pristine Ru(0001), tricarbonyl(trimethylenemethane)ruthenium adsorbed on a full inhibitor layer of butyltrihydroxysilane (bound by Si(nBu)(OH)3 → SiC4H11O3* + ½ H2; 5.1 per nm²), cell footprint 1.57 nm², gas pressure set to 10 Pa / transition-state theory on rev-vdW-DF2//r²SCAN+rVV10 (remark: not checked against measurements; with estimated vibrations) / log10 of the equilibrium fractional coverage of the molecular (non-dissociated) precursor state at 250 °C, ignoring its reactions: -11.3
pristine Co(0001), MoO2Cl2 adsorbed on a full inhibitor layer of butanal (bound by butanal → C4H7O* + ½ H2; 6.1 per nm²), less one molecule per cell,, cell footprint 1.47 nm², gas pressure set to 10 Pa / transition-state theory on optB88-vdW//r²SCAN+rVV10 (remark: not checked against measurements; it binds more strongly between the inhibitors; the reference layer relaxed to a lower form; with estimated vibrations) / log10 of the equilibrium fractional coverage of the molecular (non-dissociated) precursor state at 400 °C, ignoring its reactions: -9.5
amorphous HfO2 with 6.7 OH per nm², trimethylindium adsorbed on a full inhibitor layer of (dimethylamino)trimethylsilane (bound by SiMe3(NMe2) + H* → SiC3H9* + C2H7N; 2.5 per nm²), less one molecule per cell,, 1.19 nm² cell, gas at 10 Pa / transition-state theory on optB88-vdW//r²SCAN+rVV10 (remark: not checked against measurements; one patch of a glass that a learned potential made; with estimated vibrations) / log10 of the equilibrium fractional coverage of the molecular (non-dissociated) precursor state at 250 °C, ignoring its reactions: -4.2
bare cubic TaN(100), distorted, HfCl4 adsorbed on a full inhibitor layer of butylphosphonic acid (bound by BuPO3H2 → PC4H10O3* + ½ H2; 5.2 per nm²), less one molecule per cell,, 1.54 nm² cell, gas at 10 Pa / transition-state theory on r²SCAN+rVV10 (remark: not checked against measurements; the adsorbed precursor has a lower state, perhaps behind a barrier; the ideal slab's distortion is peculiar to this cell; the reference layer relaxed to a lower form; with estimated vibrations) / log10 of the equilibrium fractional coverage of the molecular (non-dissociated) precursor state at 250 °C, ignoring its reactions: -8.5
hydroxylated m-ZrO2(-111) at a bridging OH density of 4.5 per nm², functionalised by O-H* + MoOCl4 → O-MoOCl3* + HCl, H2 adsorbed, cell footprint 1.33 nm², gas pressure set to 10 Pa / transition-state theory on HSE06-D3(BJ)//r²SCAN+rVV10 (remark: not checked against measurements) / log10 of the equilibrium fractional coverage of the molecular (non-dissociated) precursor state at 250 °C, ignoring its reactions: -7.8
amorphous TiO2 (4.1 OH per nm²) with Mo(NMe2)4 chemisorbed at a surface O-H site as O-Mo(NMe2)3* after loss of one dimethylamine molecule, H2 adsorbed, cell footprint 1.46 nm², gas pressure set to 10 Pa / transition-state theory on optB88-vdW//r²SCAN+rVV10 (remark: not checked against measurements; one patch of a glass that a learned potential made; the precursor's own reaction is doubtful) / log10 of the equilibrium fractional coverage of the molecular (non-dissociated) precursor state at 250 °C, ignoring its reactions: -7.4
bare tetragonal W2N(001), of the β-Mo2N type, MoO2Cl2 adsorbed on a full inhibitor layer of (dimethylamino)trimethylsilane (bound by SiMe3(NMe2) → SiC5H14N* + ½ H2; 2.0 per nm²), less one molecule per cell,, 1.46 nm² cell, gas at 10 Pa / transition-state theory on r²SCAN+rVV10 (remark: not checked against measurements; a better pose may have been missed; its electronic state is in doubt; the slab has a lower form; with estimated vibrations) / log10 of the equilibrium fractional coverage of the molecular (non-dissociated) precursor state at 400 °C, ignoring its reactions: 0.0
pristine Cu(100), bis(ethylcyclopentadienyl)ruthenium adsorbed on a full inhibitor layer of aniline (bound by aniline → C6H6N* + ½ H2; 3.9 per nm²), less one molecule per cell,, cell footprint 1.01 nm², gas pressure set to 10 Pa / transition-state theory on optB88-vdW//r²SCAN+rVV10 (remark: not checked against measurements; crowded by its periodic images; with estimated vibrations) / log10 of the equilibrium fractional coverage of the molecular (non-dissociated) precursor state at 250 °C, ignoring its reactions: -4.0